DFT results

Task: estimate the B2GP-PLYP-D3(BJ)//ωB97X-D3(BJ) result for the gas-phase dissociative ionization e⁻ + CCl2I2 → CClI2 + Cl⁺ + 2 e⁻ (remark: this method's mean absolute error is over its lab check's limit).
Answer: 0 K thermochemical threshold energy 15.67 eV

Task: estimate the ωB97M-V//ωB97X-D3(BJ) result for the gas-phase dissociative ionization e⁻ + Sr(allyl)2 → Sr(allyl)⁺ + allyl + 2 e⁻ (remark: not checked against measurements).
Answer: 0 K thermochemical threshold energy 7.37 eV

Q: What does PBE0-D3(BJ)//ωB97X-D3(BJ) give for the gas-phase dissociative ionization e⁻ + ZnCl2(PMe3) → ZnCl2 + PMe3⁺ + 2 e⁻ (remark: not checked against measurements)?
A: The 0 K thermochemical threshold energy is 8.71 eV.

Q: What does ωB97M-V//ωB97X-D3(BJ) give for the gas-phase ion-pair formation e⁻ + Ir(MeCp)(C2H4) → Ir(C2H4)⁺ + MeCp⁻ + e⁻ (remark: not checked against measurements)?
A: The 0 K thermochemical threshold energy is 9.74 eV.